Formula, Space group, System, Theory, Mean outward displacement of first-shell atoms from the defect site [angstrom], Largest host-atom relaxation distance [angstrom]
monoclinic Au3Ag4Sn2, No. 12, "neutral Au vacancy (VAu) (next to 8 Ag and 4 Sn), 36-site supercell", r2SCAN meta-GGA, -0.035, 0.111